Computed values

B1 Ca2 P2 Ru2 (C2/m) / DFT (r2SCAN) / single-crystal elastic constant C44 48.3 GPa / single-crystal elastic constant C55 42.7 GPa / single-crystal elastic constant C66 34.9 GPa / single-crystal elastic constant C15 4.1 GPa / single-crystal elastic constant C25 17.2 GPa / single-crystal elastic constant C35 -18.3 GPa
monoclinic Rb$_2$KScF$_6$ / DFT (r2SCAN) / single-crystal elastic constant C11 53.0 GPa / single-crystal elastic constant C12 35.5 GPa / single-crystal elastic constant C13 29.2 GPa / single-crystal elastic constant C22 51.5 GPa / single-crystal elastic constant C23 23.0 GPa / single-crystal elastic constant C33 67.0 GPa
Tm4O4(BO3)Cl (P21/c) / DFT (r2SCAN) / single-crystal elastic constant C44 106 GPa / single-crystal elastic constant C55 35.1 GPa / single-crystal elastic constant C66 36.5 GPa / single-crystal elastic constant C15 -9.2 GPa / single-crystal elastic constant C25 -15.3 GPa / single-crystal elastic constant C35 -38.4 GPa
Rb$_2$(NH$_3$)$_2$C$_2$ (C2/m) / DFT (r2SCAN) / single-crystal elastic constant C11 19.4 GPa / single-crystal elastic constant C12 20.2 GPa / single-crystal elastic constant C13 12.0 GPa / single-crystal elastic constant C22 36.0 GPa / single-crystal elastic constant C23 13.8 GPa / single-crystal elastic constant C33 40.2 GPa
Rh1 Sb2 Sc1 (P$\bar{3}$m1) / DFT (r2SCAN) / single-crystal elastic constant C11 156 GPa / single-crystal elastic constant C12 78.0 GPa / single-crystal elastic constant C13 79.5 GPa / single-crystal elastic constant C33 146 GPa / single-crystal elastic constant C44 71.1 GPa / single-crystal elastic constant C14 -2.0 GPa
Ga2 Hf3 Ta1 (Fmm2) / DFT (r2SCAN) / single-crystal elastic constant C11 266 GPa / single-crystal elastic constant C12 96.8 GPa / single-crystal elastic constant C13 86.7 GPa / single-crystal elastic constant C22 250 GPa / single-crystal elastic constant C23 78.2 GPa / single-crystal elastic constant C33 252 GPa
K2 Mn1 Na1 O4 (Fddd) / r²SCAN+U / single-crystal elastic constant C44 28.8 GPa / single-crystal elastic constant C55 28.7 GPa / single-crystal elastic constant C66 24.0 GPa
Ba2TaO3N (Cmcm) / DFT (r2SCAN) / single-crystal elastic constant C44 80.2 GPa / single-crystal elastic constant C55 40.3 GPa / single-crystal elastic constant C66 40.2 GPa
Mo2 O11 P3 (C2) / r²SCAN+U / single-crystal elastic constant C44 76.2 GPa / single-crystal elastic constant C55 47.5 GPa / single-crystal elastic constant C66 28.8 GPa / single-crystal elastic constant C15 2.2 GPa / single-crystal elastic constant C25 -12.3 GPa / single-crystal elastic constant C35 -12.0 GPa
Al8 Mg1 Sr3 (R3m) / DFT (r2SCAN) / single-crystal elastic constant C11 92.2 GPa / single-crystal elastic constant C12 36.2 GPa / single-crystal elastic constant C13 33.1 GPa / single-crystal elastic constant C33 98.4 GPa / single-crystal elastic constant C44 17.1 GPa / single-crystal elastic constant C14 4.2 GPa
Ni1 Sn3 Sr1 (I4mm) / DFT (r2SCAN) / single-crystal elastic constant C11 98.9 GPa / single-crystal elastic constant C12 49.9 GPa / single-crystal elastic constant C13 46.0 GPa / single-crystal elastic constant C33 104 GPa / single-crystal elastic constant C44 28.6 GPa / single-crystal elastic constant C66 34.7 GPa
Mo1 N2 Zr1 (Pnma) / DFT (r2SCAN) / single-crystal elastic constant C11 515 GPa / single-crystal elastic constant C12 112 GPa / single-crystal elastic constant C13 223 GPa / single-crystal elastic constant C22 518 GPa / single-crystal elastic constant C23 216 GPa / single-crystal elastic constant C33 499 GPa